formula & functional & shear modulus [GPa] & Young's modulus [GPa] \\
\hline
usovite-type Ba2CaCoF14V2 & r2SCAN+U & 30 & 79 \\